First-principles data

Crystal  Symmetry  Case  expt.  Method  Remark  Result
Cs2TiCl6  Fm-3m  at 2 GPa  -  PBE  doubtful  hole eff. mass (directional harmonic avg.) 1.812 m0
AlNO$_{4}$  P6$_{3}$mc  -  -  PBEsol  doubtful  hole eff. mass (directional harmonic avg.) 1.683 m0
cubic barium titanate  Pm-3m  +2.25% shear strain between [001] and [110]  -  vdW-DF-cx  -  hole eff. mass (directional harmonic avg.) 1.116 m0
silver chromite  C2/m  -3% biaxial strain in the (100) plane  -  PBEsol  doubtful  hole eff. mass (directional harmonic avg.) 0.934 m0
HfZr$_{3}$O$_{8}$  C222  +2.25% biaxial strain in the (001) plane  -  r²SCAN  doubtful  hole eff. mass (directional harmonic avg.) 2.183 m0
8H-silicon carbide  -  +0.8% biaxial strain in the (10-10) plane  unstrained SiC (4H, P63mc): hole mass = 1 m_e (300 K)  PBEsol  -  hole eff. mass (directional harmonic avg.) 0.655 m0; E(ε) − E(0) 2.103 meV atom⁻¹; mean biaxial stress (tension positive) 4.276 GPa
HfZrGe$_{2}$O$_{8}$  I-4  +1.6% biaxial strain in the (001) plane  -  PBE  doubtful  hole eff. mass (directional harmonic avg.) 5.429 m0
LaScSi$_{2}$O$_{7}$  C2  at 12 GPa  -  PBEsol  -  hole eff. mass (directional harmonic avg.) 1.520 m0
Zn$_{3}$InGaO$_{6}$  R3m  +3% uniaxial strain along [0001]  -  PBE  -  hole eff. mass (directional harmonic avg.) 0.864 m0; E(ε) − E(0) 5.525 meV atom⁻¹; uniaxial stress (tension positive) 5.165 GPa
natisite-type lithium titanium silicate  -  +1.5% biaxial strain in the (001) plane  -  r²SCAN  -  hole eff. mass (directional harmonic avg.) 1.493 m0; E(ε) − E(0) 3.013 meV atom⁻¹; mean biaxial stress (tension positive) 3.302 GPa
ScGaN2  P3m1  +3% biaxial strain in the (11-20) plane  -  SCAN  doubtful  hole eff. mass (directional harmonic avg.) 0.940 m0
AgLiNb$_{2}$O$_{6}$  R3  -  -  WC  doubtful  hole eff. mass (directional harmonic avg.) 1.896 m0
SrAl$_{2}$TiO$_{6}$  P4/mmm  on the lattice of SrAl2ZrO6  -  PBE  -  hole eff. mass (directional harmonic avg.) 0.636 m0
KYHf$_{2}$O$_{6}$  Amm2  -  -  PBEsol  -  hole eff. mass (directional harmonic avg.) 1.579 m0
Mg$_{2}$Zn$_{2}$SeTe$_{3}$  Pm  -  -  GLLB-SC  -  hole eff. mass (directional harmonic avg.) 0.358 m0
InGaAlN$_{3}$  Cc  -  -  LDA  doubtful  hole eff. mass (directional harmonic avg.) 0.424 m0
cubic barium chloride  -  +1.5% uniaxial strain along [001]  -  PBEsol  -  hole eff. mass (directional harmonic avg.) 1.120 m0; E(ε) − E(0) 0.823 meV atom⁻¹; uniaxial stress (tension positive) 0.650 GPa
Rb$_{3}$NbSe$_{4}$  I-42m  -  -  PBE  doubtful  hole eff. mass (directional harmonic avg.) 2.940 m0
perovskite cesium calcium fluoride  -  -  -  LDA  doubtful  hole eff. mass (directional harmonic avg.) 3.366 m0
SnHfSi2O8  Pmmm  -  -  LDA  -  hole eff. mass (directional harmonic avg.) 1.421 m0
Pb2MgSe2Te  P-3m1  +1.6% uniaxial strain along [0001]  -  PBE  -  hole eff. mass (directional harmonic avg.) 0.229 m0; E(ε) − E(0) 1.134 meV atom⁻¹; uniaxial stress (tension positive) 0.847 GPa
alpha-sodium hydroxide  Cmcm  +3% biaxial strain in the (001) plane  -  r²SCAN  -  hole eff. mass (directional harmonic avg.) 1.497 m0; E(ε) − E(0) 3.105 meV atom⁻¹; mean biaxial stress (tension positive) 1.792 GPa
trigonal yttrium oxysulfide  -  -  -  PBE  -  hole eff. mass (directional harmonic avg.) 1.041 m0
AlBi2FeO6  R3, No. 146  -  -  PBEsol  doubtful  hole eff. mass (directional harmonic avg.) 4.059 m0
Y$_{2}$TaNbO$_{8}$  P2  at 4 GPa  -  PBEsol  -  hole eff. mass (directional harmonic avg.) 1.761 m0
La$_{4}$CuAlO$_{8}$  C2/m  -  -  revPBE+D3(BJ)  doubtful  hole eff. mass (directional harmonic avg.) 3.257 m0
AlB$_{3}$N$_{4}$  Imm2  at 1.5 GPa  -  PBE+D3(BJ)  doubtful  hole eff. mass (directional harmonic avg.) 1.114 m0
In$_{3}$Ga$_{2}$P$_{5}$  R3m  -  -  PBEsol  -  hole eff. mass (directional harmonic avg.) 0.159 m0
hexagonal gallium phosphide  -  +0.75% biaxial strain in the (0001) plane  unstrained GaP (F-43m): hole mass = 0.67 m_e (300 K)  r²SCAN  -  hole eff. mass (directional harmonic avg.) 0.281 m0; E(ε) − E(0) 1.492 meV atom⁻¹; mean biaxial stress (tension positive) 1.553 GPa
In$_{2}$AlGaO$_{6}$  R3  -1% biaxial strain in the (0001) plane  -  PBE+D3  -  hole eff. mass (directional harmonic avg.) 1.633 m0
hafnium germanate  Cmmm  -  -  PBEsol  -  hole eff. mass (directional harmonic avg.) 1.652 m0; Voigt–Reuss–Hill shear modulus 115.8 GPa; Hill Young's modulus E$_{H}$ 297.1 GPa; Poisson's ratio (Voigt–Reuss–Hill average) 0.283; isotropic aggregate V$_{P}$ 6.921 km/s
MgCdTe2  P3m1  +0.75% biaxial strain in the (0001) plane  -  PBE+SOC  -  hole eff. mass (directional harmonic avg.) 0.292 m0